V2SrCl6 [#162] by r²SCAN+U -> total magnetic moment per atom 0.00 Bohr magnetons per atom
Mo2Cr2N5 [#139] by r²SCANh -> total magnetic moment per atom 0.00 Bohr magnetons per atom
TiHfBa2S6 [#8] by r²SCAN+rVV10 -> total magnetic moment per atom 0.00 Bohr magnetons per atom
Tl4Sm3Li9 [#5] by DFT-PBEsol (remark: 4f moments left out) -> total magnetic moment per atom 0.00 Bohr magnetons per atom
Al3Mn4Si5 [#99] by DFT-PBEsol (remark: the magnetic order is undecided) -> total magnetic moment per atom 0.08 Bohr magnetons per atom
U3Pt4Ge4 [Immm] by DFT-r2SCAN -> total magnetic moment per atom 0.00 Bohr magnetons per atom
K2IBr3 [#166] by DFT-r2SCAN -> total magnetic moment per atom 0.00 Bohr magnetons per atom
InGdO3 [#62] by DFT-r2SCAN -> total magnetic moment per atom 0.00 Bohr magnetons per atom
BaAgCuO4 [Amm2] by r²SCAN+rVV10 -> total magnetic moment per atom 0.00 Bohr magnetons per atom
LuReOsSi2 [I-4m2] by DFT-r2SCAN -> total magnetic moment per atom 0.14 Bohr magnetons per atom
TiNiLi2O4 [#119] by DFT-r2SCAN -> total magnetic moment per atom 0.00 Bohr magnetons per atom
SrNaP [#189] by r²SCAN+rVV10 -> total magnetic moment per atom 0.00 Bohr magnetons per atom
TiNiAs [Pnma] by r²SCAN+rVV10 -> total magnetic moment per atom 0.00 Bohr magnetons per atom
PbZrSiO5 [C2/c] by r²SCAN+rVV10 -> total magnetic moment per atom 0.00 Bohr magnetons per atom
ScCuSrSe3 [#63] by DFT-r2SCAN -> total magnetic moment per atom 0.00 Bohr magnetons per atom
MnAgTeI [#9] by DFT-r2SCAN -> total magnetic moment per atom 0.00 Bohr magnetons per atom